DFT results

HISS run on MgZn2Sc2O6 (R3m), on the lattice of MgZn2In2O6 finished: theoretical Eg (direct) = 4.878 eV
PET-OMat-S (machine-learned potential) run on Hf4CN3 (Pmmm) finished: Voigt–Reuss–Hill shear modulus = 153.5 GPa, polycrystalline Young's modulus (Hill) = 382.6 GPa, polycrystalline Poisson's ratio ν (Hill average) = 0.246, longitudinal wave velocity of the polycrystalline aggregate = 5.831 km s⁻¹, transverse acoustic velocity vT in polycrystalline form = 3.384 km s⁻¹, θD from elastic constants = 489.8 K
DFT (PBEsol) run on BaSrZn2In2 (P-3m1) finished: electronic DOS in a window of about ±0.2 eV centered on the Fermi energy = 0.486 states/eV per atom, Voigt–Reuss–Hill shear modulus = 23.84 GPa, polycrystalline Young's modulus (Hill) = 59.04 GPa, elastic stiffness c11 = 88.92 GPa, elastic stiffness c12 = 21.37 GPa, elastic stiffness c13 = 22.73 GPa
AM05 run on SrZn2AlSi (C2) finished: electronic DOS in a window of about ±0.4 eV centered on the Fermi energy = 0.237 states/eV per atom
HSE06 hybrid DFT run on ScAl2N3 (I-4m2), -0.75% uniaxial strain along [100] finished: theoretical bandgap energy = 3.60 eV
r2SCAN meta-GGA run on Ta4ZnC2S (P-6m2) finished: phonon contribution to the basal-plane electrical resistivity at room temperature = 45.13 μΩ-cm, c-axis electron-phonon resistivity at room temperature = 61.81 μΩ-cm, electron-phonon mass enhancement parameter λ = 0.900, mean free path le of conduction electrons at room temperature = 2.888 nm
r2SCAN meta-GGA run on CaAu5 (F-43m) finished: electronic DOS in a window of about ±0.4 eV centered on the Fermi energy = 0.331 states/eV per atom
MACE-MPA-0 (machine-learned potential) run on Pt2CdCu (P4/mmm) finished: Voigt–Reuss–Hill shear modulus = 60.67 GPa, polycrystalline Young's modulus (Hill) = 161.8 GPa, elastic stiffness c11 = 244.7 GPa, elastic stiffness c12 = 99.46 GPa, elastic stiffness c13 = 140.3 GPa, elastic stiffness c33 = 210.8 GPa
r2SCAN+D3(BJ)-ATM run on Na2YBiO4 (P2/m), at 7.5 GPa finished: static relative permittivity = 30.6
HSE06 hybrid DFT run on Ba2AlNbO6 (Fm-3m) (remark: doubtful: it includes the strain energy of another functional's geometry) finished: enthalpy of formation = -3.09 eV atom⁻¹
PET-MAD-S 1.6 (machine-learned potential) run on ZrGeO4 (I4_1/a), -1.5% biaxial strain in the (001) plane finished: softest optical mode frequency at q = 0 (negative if unstable) = 163.7 cm⁻¹
HSE06 hybrid DFT run on Sn2ZnN (C2/m) finished: bulk modulus B = 35 GPa